Simulation summary

HfZrO4 (space group P21), Si on Hf's site, an ordered alloy by DD-RSH-CAM (remark: this charge state isn't settled) -> nearest-neighbor Si-O distance (charge state -1) 1.65 Å, silicon displacement from the lattice site in the -1 charge state 0.66 Å, nearest-neighbor Si-O distance (charge state -2) 1.73 Å, silicon displacement from the lattice site in the -2 charge state 0.55 Å
wurtzite beryllium oxide, Si_O by DD-RSH-CAM (remark: this charge state isn't settled) -> nearest-neighbor Si-O distance (charge state +6) 1.59 Å, silicon displacement from the lattice site in the +6 charge state 2.56 Å, nearest-neighbor Si-O distance (charge state +4) 1.68 Å, silicon displacement from the lattice site in the +4 charge state 1.25 Å, nearest-neighbor Si-Be distance (charge state +1) 2.09 Å, silicon displacement from the lattice site in the +1 charge state 0.11 Å
Cu2O (space group Pn-3m), Si on Cu's site by HSE06 -> nearest-neighbor Si-O distance (charge state +2) 1.65 Å, silicon displacement from the lattice site in the +2 charge state 0.76 Å, nearest-neighbor Si-O distance (charge state +1) 1.68 Å, silicon displacement from the lattice site in the +1 charge state 0.76 Å
alpha-alumina (space group R-3c, rhombohedral), Si_O by HSE06 -> nearest-neighbor Si-O distance (charge state +6) 1.76 Å, silicon displacement from the lattice site in the +6 charge state 1.95 Å, nearest-neighbor Si-O distance (charge state +4) 1.63 Å, silicon displacement from the lattice site in the +4 charge state 1.19 Å, nearest-neighbor Si-O distance (charge state +3) 1.68 Å, silicon displacement from the lattice site in the +3 charge state 1.12 Å
rutile titanium dioxide, Si_Ti by r²SCAN -> nearest-neighbor Si-O distance (charge state +2) 1.70 Å, silicon displacement from the lattice site in the +2 charge state 0.25 Å, nearest-neighbor Si-O distance (charge state +1) 1.79 Å, silicon displacement from the lattice site in the +1 charge state 0.06 Å, nearest-neighbor Si-O distance (charge state 0) 1.79 Å, silicon displacement from the lattice site in the 0 charge state 0.00 Å
B-niobium pentoxide (space group C2/c, monoclinic), Si_i by r²SCAN -> nearest-neighbor Si-O distance (charge state +4) 1.73 Å, nearest-neighbor Si-O distance (charge state +3) 1.74 Å
monoclinic zirconia, Si_i by r²SCAN -> nearest-neighbor Si-O distance (charge state +4) 1.71 Å, nearest-neighbor Si-O distance (charge state +2) 1.67 Å, nearest-neighbor Si-O distance (charge state 0) 1.79 Å
YAG (Y3Al5O12) (space group Ia-3d), Si on Y's site by r²SCAN -> nearest-neighbor Si-O distance (charge state +1) 1.72 Å, silicon displacement from the lattice site in the +1 charge state 0.87 Å, nearest-neighbor Si-O distance (charge state 0) 1.73 Å, silicon displacement from the lattice site in the 0 charge state 0.80 Å, nearest-neighbor Si-O distance (charge state -1) 1.90 Å, silicon displacement from the lattice site in the -1 charge state 0.61 Å